First-principles data

Within mBJ, SbPbPO₆ (space group No. 149) (on the lattice of SbPbAsO6) is found to have an electron effective mass of 0.47 m_0.